First-principles data

α-cristobalite SiO2(101) with 2.4 OSiMe3 and 2.4 OH per nm², C atom (in a molecule with no bond to the surface; bonded to O and 2 C; one of 2 alike) of intact adsorbed 2,2,6,6-tetramethyl-3,5-heptanedione (enol), coverage 0.61 per nm² by HSE06 ΔSCF on r2SCAN+rVV10 geometries (remark: its lab check passed, but had no case like this; one of several forms of this termination) -> C 1s binding energy (referenced to the vacuum level of the adsorbate-free surface, calibrated to one measured line) 292.34 eV
F-terminated monoclinic HfO2(001) (7.6 bridging F/nm²), C atom (bonded to 3 H and C; one of 2 alike) of intact adsorbed Ru(EtCp)2, coverage 0.95 per nm² by r2SCAN+rVV10 (remark: one of several forms of this termination; the surface is metastable, as it has a lower form) -> C-H bond distance 1.09 Å, r(C-C) 1.52 Å, z coordinate relative to the highest non-hydrogen atom of the slab without adsorbate 2.8 Å